Q: What does SevenNet-l3i5 (machine-learned potential) give for Ba2SnWS6 (Pmn21) (remark: doubtful: it relaxed to a cell whose proportions differ from the given one's by over 8%)?
A: The energy of formation is -1.08 eV per atom.

Task: estimate the PBEsol result for Co3Ga2Sn2 (R-3m).
Answer: energy of formation -0.14 eV per atom

Task: estimate the PBEsol result for HfZrGeO6 (P3m1).
Answer: energy of formation -2.73 eV per atom

Q: What does LDA give for InBiS (C2/m) (remark: doubtful: it includes the strain energy of another functional's geometry)?
A: The energy of formation is -0.34 eV per atom.

Q: What does HSE06 give for Y2Mn2Ga2Ge (C2/m) (remark: doubtful: it includes the strain energy of another functional's geometry)?
A: The energy of formation is 0.20 eV per atom.

Task: estimate the r2SCAN result for TiCo3Ni2 (Amm2) (remark: doubtful).
Answer: energy of formation -0.03 eV per atom

Task: estimate the mBEEF result for Os2Rh5Cu (I4/mmm) (remark: doubtful: it includes the strain energy of another functional's geometry).
Answer: energy of formation 0.20 eV per atom

Q: What does rVV10 give for CsRhS2 (R-3m) (remark: doubtful: it includes the strain energy of another functional's geometry)?
A: The energy of formation is -0.85 eV per atom.

Task: estimate the MACE-MPA-0 (machine-learned potential) result for NbCu3 (Pm-3m).
Answer: energy of formation 0.32 eV per atom

Task: estimate the PBEsol+D3(BJ) result for ordered GaSb0.25As0.75 (Cmc21) (remark: doubtful: it includes the strain energy of another functional's geometry).
Answer: energy of formation -0.18 eV per atom

Q: What does r2SCAN give for FeCoPt4Ni4 (P4mm)?
A: The energy of formation is -0.13 eV per atom.

Q: What does PBEsol give for HfTaZr2Ge2 (P4mm)?
A: The energy of formation is -0.47 eV per atom.

Task: estimate the AM05 result for Sc5HfLi4 (P4/mmm) (remark: doubtful: it includes the strain energy of another functional's geometry).
Answer: energy of formation 0.20 eV per atom

Q: What does LDA give for C28H14S2 (P-1) (remark: doubtful: it includes the strain energy of another functional's geometry)?
A: The energy of formation is 0.05 eV per atom.

Task: estimate the r2SCAN result for TlSiP (R3m).
Answer: energy of formation 0.16 eV per atom

Q: What does HSE06 give for EuCoRh4P2 (Immm) (remark: doubtful: it includes the strain energy of another functional's geometry)?
A: The energy of formation is -0.78 eV per atom.